Calculated properties

Task: estimate the DFT-r2SCAN result for C on O's site next to a vacancy of O in HfZrO4 (Pc) (polar orthorhombic phase, Hf and Zr in alternate (001) planes, charge 0, on the O site with 2 Zr at 2.03 to 2.16 Å and 1 Hf at 2.13 Å and the O site with 2 Zr at 2.04 to 2.16 Å and 1 Hf at 2.13 Å).
Answer: Bader charge of Zr (one atom 1.9 Å from the defect's centre) 2.44 e, Bader charge of Hf (one atom 2.0 Å from the defect's centre) 2.57 e, Bader charge of O (one atom 2.6 Å from the defect's centre) -1.32 e, Bader charge of Zr (one atom 2.8 Å from the defect's centre) 2.53 e, Bader charge of O (one atom 2.8 Å from the defect's centre) -1.36 e and Bader charge of O (mean over 2 atoms 2.9 Å from the defect's centre) -1.32 e

Q: What does a mean-field microkinetic model on RPBE//rev-vdW-DF2 (worse than guessing on published processes) give for the thermal ALD cycle NbI5 → purge → SiH3CH3 → purge for NbSi2 on the Si-terminated (10-12) surface of NbSi2 (doses: 10 Pa for 2 s then 100 Pa for 10 s, with 5 s purges) (remark: this model missed its lab check; some by-products' volatility is assumed; saturation is unsure, as dense layers rebuild the surface; etching, with solid C favoured; that may be false, as this functional puts deposition too far uphill; the amount may depend on the film's assumed reach)?
A: The net Nb growth per cycle (300 °C) is -5.0 atoms/nm², the net Si growth per cycle (300 °C) is -10 atoms/nm², the net Nb growth per cycle (400 °C) is -5.0 atoms/nm² and the net Si growth per cycle (400 °C) is -10 atoms/nm².